Calculated properties

transition-state theory on optB88-vdW//r2SCAN+rVV10 (no better than guessing on published processes) run on Si0.5Ge0.5(100), with OH on each dimer's Si and H on its Ge, on alternate sides of the row versus amorphous HfO2 with 6.7 OH per nm², initial uptake of tetrakis(dimethylamido)hafnium with no inhibitor, precursor pressure at the surface 10 Pa (remark: r2SCAN+rVV10 missed its lab check on sticking probabilities; first steps on ideal surfaces, not a film's selectivity; one patch of a glass that a learned potential made; this approach missed its lab check on selectivity; uptake on hydroxylated SiGe may be too high) finished: log10(r(hydroxylated SiGe)/r(HfO2)) at 150 °C = 0.0, log10(r(hydroxylated SiGe)/r(HfO2)) at 250 °C = 0.0, log10(r(hydroxylated SiGe)/r(HfO2)) at 350 °C = 0.0